Q: What does PBE0@PBE give for a sheet of MoSSe (remark: doubtful)?
A: The VBM depth below vacuum is 6.6 eV.

Task: estimate the HSEsol result for a sheet of SnGeBi4Te8 (-1% uniaxial strain in its plane, at right angles to a shortest lattice vector) (remark: doubtful: the k-points may have missed a band edge, or a crossing of bands).
Answer: VBM depth below vacuum 5.3 eV

Q: What does LAK give for a 2D slab of AsPSe2Te (uniaxial strain of +6% in the sheet plane, transverse to the shortest primitive vector, no Poisson relaxation) (remark: doubtful: the k-points may have missed a band edge, or a crossing of bands)?
A: The VBM depth below vacuum is 4.7 eV.

Q: What does AM05 give for a 2D slab of Mo2Re2S10W (+3.6% equibiaxial in-plane strain)?
A: The VBM depth below vacuum is 4.9 eV.